Computed values

| formula | space group | case | theory | remark | result |
|---|---|---|---|---|---|
| SiF⁻ + OH channel of dissociative attachment to SiF(OH) in the gas phase | - | - | ωB97M-V//ωB97X-D3(BJ) | not checked against measurements | thermochemical threshold Eth(0 K) 4.82 eV |
| a-InGaZnO (In:Ga:Zn = 5:1:3) | - | In atom (neighbours O at 2.09, 2.09, 2.10 and 2.14 Å; nearest metal In at 3.01 Å; 2.12 Å from the defect) at an O vacancy (charge +1; the missing O was bonded to 4 In; nearest metals In at 1.9 Å, In at 2.1 Å, In at 2.1 Å, In at 2.5 Å and Zn at 3.2 Å) | HSE06 on r²SCAN geometries | a learned potential made the glass; the structure isn't a minimum in HSE06; it may ionize in a larger cell; this form is never the stable one in HSE06 | l = 0 component of the spin population in the atom's PAW augmentation sphere 0.024 electrons; p-projected spin density integrated over the atomic PAW sphere 0.025 electrons; d-orbital spin population in the atom's PAW sphere 0.010 electrons |
| NaTl | P63/mmc | r2SCAN structure | r2SCAN | - | vF (Fermi-surface average) 5.55 ×10⁵ m/s |
| gas-phase negative ion formation via e⁻ + CuClBr → CuCl + Br⁻ | - | - | ωB97M-V//ωB97X-D3(BJ) | not checked against measurements; the double hybrid and the other functionals disagree | thermochemical threshold Eth(0 K) -1.24 eV |
| dissociative (e,2e) reaction of gas-phase HfFCl leading to neutral HfF and the Cl⁺ ion | - | - | ωB97M-V//ωB97X-D3(BJ) | not checked against measurements | thermochemical threshold Eth(0 K) 18.01 eV |
| cubic Ni₃Al | No. 221 | Cl diffusing interstitially | r²SCAN + harmonic transition-state theory | not checked against measurements; run without spin, though r2SCAN would give the crystal moments; the small cell strains the interstitial, raising its energy; the small cell strains the saddle, raising its energy; most of the impurity would be trapped at vacancies, so a measured diffusivity would be lower | log₁₀ D (D in m²/s) at 100 °C -22.5; log₁₀ D (D in m²/s) at 400 °C -15.5; log₁₀ D (D in m²/s) at 800 °C -12.3; activation energy for diffusion from the Arrhenius slope at 400 °C 1.16 eV; common logarithm of the diffusion frequency factor D₀ in m²/s at 400 °C -6.8 |
| oxygen interstitial defect in a-In-Zn-O, In/Zn = 1/5 | - | at a site where it rests at charge 0 as a peroxide ion, with O bonded to Zn at 1.96 Å, Zn at 2.01 Å, Zn at 2.17 Å, and O bonded to Zn at 2.05 Å, In at 2.20 Å | DD-PBE0 | a learned potential made the glass; not checked against measurements, and a related check on crystals missed; a single hole may be bound too weakly; one site in one model; a lower form of another sort isn't counted | trap depth Ec − Et (0/-1) 0.44 eV; trap depth Ec − Et (-1/-2) 1.36 eV; trap level Et − Ev (0/-1) 2.25 eV; trap level Et − Ev (-1/-2) 1.33 eV |
| SiO₂(101) (α-cristobalite, single SiOH: 4.9 nm⁻²) | - | surface O atom (bonded to H and Si, and to Hf of the adsorbate; level with the adsorbate-free surface's top heavy atom) beside the adsorbed product of the step O-HfCl3* + MeOH → O-HfCl2(OMe)* + HCl (earlier: HfCl4 binds at O-H and loses Cl as HCl), coverage 0.61 per nm² | r²SCAN on r²SCAN+rVV10 geometries | the product may have lower forms | initial-state Bader charge of O (no core hole) -1.46 e; O Bader charge (core-hole state, incl. hole charge) -0.90 e |
| polar Pca2₁ phase of Hf₀.₅Zr₀.₅O₂ with 12.5 cat.% Sc and 12.5 cat.% Nb | - | stress-free, one quasi-random Hf12Zr12Sc4Nb4O64 cell | r²SCAN+rVV10 | - | εr^S (static, mean) 24.7; static dielectric tensor component ε11 at fixed strain, with 1 along the long axis a 21.7; static dielectric constant along b at fixed strain 26.6; ε33^S (static, polar axis c) 25.8 |
| HCOOH on freestanding 1L-MoS₂ | - | coverage 0.72 per nm², intact | HSE06-D3//r²SCAN+rVV10 | not checked against measurements | adsorption energy (negative if bound) -0.29 eV |
| Ca and Hf co-doped wurtzite AlN (12.5% and 12.5% of cation sites, respectively) | - | stress-free, one quasi-random Al36Ca6Hf6N48 cell | r2SCAN | the same calculation in r2SCAN+rVV10 missed its lab check | thickness-mode electromechanical coupling coefficient kt² 12.1 % |
| gaseous Ru(dmae) | - | name: (2-dimethylaminoethoxo)ruthenium | B2GP-PLYP-D3(BJ)//ωB97X-D3(BJ) | not checked against measurements; not a one-electron transition, so may not be a spectrum's first strong band | anion vertical electron detachment energy (VEDE) 0.61 eV |